First-principles data

reactant adduct in the vapor-phase ligand-exchange step RhCl3 + SiH(CH3)3 → RhHCl2 + SiCl(CH3)3, spin singlet by PBE0-D3(BJ)//ωB97X-D3(BJ) (remark: not checked against measurements; a ground state's spin is unsure) -> enthalpy at 298 K relative to the separated reactants -141.0 kJ/mol
reactant adduct in the vapor-phase ligand-exchange step TiH2Br2 + BH3 → TiH3Br + BH2Br, spin singlet by ωB97M-V//ωB97X-D3(BJ) (remark: not checked against measurements) -> enthalpy at 298 K relative to the separated reactants -213.2 kJ/mol
product complex of the gas-phase ligand exchange W((CH3)3CN)2(N(CH3)2)2 + BH3 → WH((CH3)3CN)2(N(CH3)2) + BH2N(CH3)2, spin singlet by PW6B95-D3(BJ)//ωB97X-D3(BJ) (remark: not checked against measurements) -> enthalpy at 298 K relative to the separated reactants -198.2 kJ/mol
intermediate in the gas-phase formation of Sc(CH3)Br2 and Ga(CH3)2Br from ScBr3 and Ga(CH3)3 via ligand exchange, in the singlet state, with the new bonds and those yet to be cleaved by PBE0-D3(BJ)//ωB97X-D3(BJ) (remark: not checked against measurements) -> enthalpy at 298 K relative to the separated reactants -125.5 kJ/mol
reactant adduct in the vapor-phase ligand-exchange step IrCl(CO)3 + Al(C2H5)3 → Ir(C2H5)(CO)3 + Al(C2H5)2Cl, spin singlet by r2SCAN-D4//ωB97X-D3(BJ) (remark: not checked against measurements) -> enthalpy at 298 K relative to the separated reactants -56.4 kJ/mol
the reactant complex of the gas-phase abstraction Cu(P(CH3)3)(acac) + CH3 → Cu(CH3C(O)CHC(CH2)O)(P(CH3)3) + CH4, doublet; acac: acetylacetonate by PW6B95-D3(BJ)//ωB97X-D3(BJ) (remark: not checked against measurements) -> enthalpy at 298 K relative to the separated reactants -64.5 kJ/mol
reactant complex (RC) of the protolysis Ga(C2H5)2(CH3O)(g) + CH3OH(g) → Ga(C2H5)(CH3O)2(g) + C2H6(g), spin singlet by PBE0-D3(BJ)//ωB97X-D3(BJ) (remark: not checked against measurements) -> enthalpy at 298 K relative to the separated reactants -57.3 kJ/mol
reactant complex of the gas-phase reaction Hf(CH3CH(CH3)O)4 + SiH3NHSiH3 → Hf(CH3CH(CH3)O)3(N(SiH3)2) + CH3CH(CH3)OH, singlet; second reactant: a molecular model of an imide bridge; surface modeled: silicon nitride by ωB97M-V//ωB97X-D3(BJ) (remark: not checked against measurements) -> enthalpy at 298 K relative to the separated reactants -64.4 kJ/mol
reactant complex of the gas-phase insertion MoH2(EtCp)2 + SiF2 → MoH(SiHF2)(EtCp)2, spin singlet by PW6B95-D3(BJ)//ωB97X-D3(BJ) (remark: not checked against measurements) -> enthalpy at 298 K relative to the separated reactants -63.7 kJ/mol
an intermediate of the gas-phase ligand exchange HfH2Cl2 + AlH3 → HfH3Cl + AlH2Cl, singlet, with both the old and the new bonds by PBE0-D3(BJ)//ωB97X-D3(BJ) (remark: not checked against measurements) -> enthalpy at 298 K relative to the separated reactants -98.0 kJ/mol
intermediate of the gas-phase reaction Hf(N(CH3)2)3Cp + Si(NH2)4 → Hf(N(CH3)2)2(NH2)Cp + Si(NH2)3(N(CH3)2), singlet, with both the old and the new bonds; second reactant: a molecular model of an amino group; surface modeled: silicon nitride by r2SCAN-D4//ωB97X-D3(BJ) (remark: not checked against measurements) -> enthalpy at 298 K relative to the separated reactants -29.5 kJ/mol
product complex of the gas-phase ligand exchange Ti(N(CH3)2)2Cl2 + AlCl3 → Ti(N(CH3)2)Cl3 + Al(N(CH3)2)Cl2, spin singlet by PBE0-D3(BJ)//ωB97X-D3(BJ) (remark: not checked against measurements) -> enthalpy at 298 K relative to the separated reactants -152.3 kJ/mol
product complex (PC) for PtF5I + HI → PtF4I2 + HF (protolysis, gas phase), spin triplet by r2SCAN-D4//ωB97X-D3(BJ) (remark: not checked against measurements; strong spin-orbit coupling is left out) -> enthalpy at 298 K relative to the separated reactants -177.7 kJ/mol
the reactant complex of the gas-phase insertion WCl5 + GeH2 → W(GeH2Cl)Cl4, doublet by ωB97M-V//ωB97X-D3(BJ) (remark: not checked against measurements; strong spin-orbit coupling is left out) -> enthalpy at 298 K relative to the separated reactants -112.5 kJ/mol
the product complex of the gas-phase ligand exchange SiHCl3 + In(CH3)3 → SiHCl2CH3 + In(CH3)2Cl, singlet by ωB97M-V//ωB97X-D3(BJ) (remark: not checked against measurements) -> enthalpy at 298 K relative to the separated reactants -118.0 kJ/mol
MoOCl3···SiCl3 pre-reaction complex for gas-phase abstraction leading to MoOCl2 + SiCl4, spin triplet by PBE0-D3(BJ)//ωB97X-D3(BJ) (remark: not checked against measurements) -> enthalpy at 298 K relative to the separated reactants -55.0 kJ/mol
the reactant complex of the gas-phase protolysis WCl2F3 + HF → WClF4 + HCl, doublet by ωB97M-V//ωB97X-D3(BJ) (remark: not checked against measurements; strong spin-orbit coupling is left out) -> enthalpy at 298 K relative to the separated reactants -47.9 kJ/mol
the product complex of the gas-phase ligand exchange HfH2(CH3O)2 + SiH4 → HfH3(CH3O) + SiH3OCH3, singlet by PW6B95-D3(BJ)//ωB97X-D3(BJ) (remark: not checked against measurements) -> enthalpy at 298 K relative to the separated reactants 38.0 kJ/mol
the product complex of the gas-phase ligand exchange NiCl2 + AlH(CH3)2 → NiHCl + Al(CH3)2Cl, triplet by ωB97M-V//ωB97X-D3(BJ) (remark: not checked against measurements) -> enthalpy at 298 K relative to the separated reactants -177.2 kJ/mol
reactant adduct in the vapor-phase ligand-exchange step ReF6 + Al(CH3)2Cl → ReClF5 + Al(CH3)2F, spin doublet by PBE0-D3(BJ)//ωB97X-D3(BJ) (remark: not checked against measurements; strong spin-orbit coupling is left out) -> enthalpy at 298 K relative to the separated reactants -24.7 kJ/mol
reactant complex of the gas-phase abstraction Ti(CH3CH(CH3)O)4 + CH3 → Ti(CH3CH(CH2)O)(CH3CH(CH3)O)3 + CH4, spin doublet by ωB97M-V//ωB97X-D3(BJ) (remark: not checked against measurements) -> enthalpy at 298 K relative to the separated reactants -6.7 kJ/mol
pre-reactive complex for the silylation reaction RhCl3 + SiHCl3 → Rh(SiCl3)Cl2 + HCl in the gas phase, spin singlet by r2SCAN-D4//ωB97X-D3(BJ) (remark: not checked against measurements; a ground state's spin is unsure) -> enthalpy at 298 K relative to the separated reactants -76.2 kJ/mol
intermediate of the gas-phase ligand exchange Ir(cod)Cp + AlCl3 → Ir(cod)Cl + AlCpCl2, singlet, with both the old and the new bonds; cod: 1,5-cyclooctadiene by r2SCAN-D4//ωB97X-D3(BJ) (remark: not checked against measurements) -> enthalpy at 298 K relative to the separated reactants -38.8 kJ/mol
RuH2(PF3)4···CH3 pre-reaction complex for gas-phase abstraction leading to RuH(PF3)4 + CH4, spin doublet by PW6B95-D3(BJ)//ωB97X-D3(BJ) (remark: not checked against measurements) -> enthalpy at 298 K relative to the separated reactants -4.9 kJ/mol
reactant complex of the gas-phase reaction Mo(MeCp)(CO)(NO) + SiH(OSiH3)3 → MoH(Si(OSiH3)3)(MeCp)(CO)(NO), singlet; second reactant: a molecular model of a hydride; surface modeled: silica by PW6B95-D3(BJ)//ωB97X-D3(BJ) (remark: not checked against measurements) -> enthalpy at 298 K relative to the separated reactants -159.0 kJ/mol
reactant-complex minimum on the gas-phase potential energy surface for the oxidative addition RhCl3 + CH3CH2I → Rh(C2H5)Cl3I, spin singlet by PBE0-D3(BJ)//ωB97X-D3(BJ) (remark: not checked against measurements; a ground state's spin is unsure) -> enthalpy at 298 K relative to the separated reactants -88.8 kJ/mol
the product complex of the gas-phase ligand exchange Al(CH3)2Cl + SiF4 → Al(CH3)ClF + SiF3CH3, singlet by ωB97M-V//ωB97X-D3(BJ) (remark: not checked against measurements) -> enthalpy at 298 K relative to the separated reactants -111.4 kJ/mol
reactant complex (RC) of the protolysis AlH(CH3)(OH)(g) + H2O(g) → AlH(OH)2(g) + CH4(g), spin singlet by ωB97M-V//ωB97X-D3(BJ) (remark: not checked against measurements) -> enthalpy at 298 K relative to the separated reactants -74.6 kJ/mol
reactant complex of the gas-phase protolysis Ir(hfac)(CO)2 + N2H4 → Ir(NH2NH)(CO)2 + Hhfac, singlet; Hhfac: hexafluoroacetylacetone (enol), hfac: hexafluoroacetylacetonate by PBE0-D3(BJ)//ωB97X-D3(BJ) (remark: not checked against measurements) -> enthalpy at 298 K relative to the separated reactants -29.0 kJ/mol
the product complex of the gas-phase abstraction TaI5 + GeH3 → TaI4 + GeH3I, doublet by PW6B95-D3(BJ)//ωB97X-D3(BJ) (remark: not checked against measurements; strong spin-orbit coupling is left out) -> enthalpy at 298 K relative to the separated reactants -124.3 kJ/mol
product complex of the gas-phase ligand exchange Rh(acac)(cod) + BCl3 → Rh(cod)Cl + BCl2OC(CH3)(CHC(CH3)(O)), singlet; acac: acetylacetonate, cod: 1,5-cyclooctadiene by PW6B95-D3(BJ)//ωB97X-D3(BJ) (remark: not checked against measurements) -> enthalpy at 298 K relative to the separated reactants -146.8 kJ/mol
reactant complex of the gas-phase abstraction Rh(C2H4)2(acac) + NH2 → Rh(CH3C(O)CHC(CH2)O)(C2H4)2 + NH3, doublet; acac: acetylacetonate by r2SCAN-D4//ωB97X-D3(BJ) (remark: not checked against measurements) -> enthalpy at 298 K relative to the separated reactants -62.7 kJ/mol